Calculated properties

Within DFT-HSE06, Lu2CBr2 (space group P-3m1, No. 164) is found to have a theoretical lowest direct bandgap of 1.81 eV and a theoretical band gap with SOC of 1.52 eV.

Within r2SCAN+U, Zn3Fe2O7 (space group Cmc2_1, No. 36) is found to have a magnetic moment per atom of 0.0 μ_B/atom.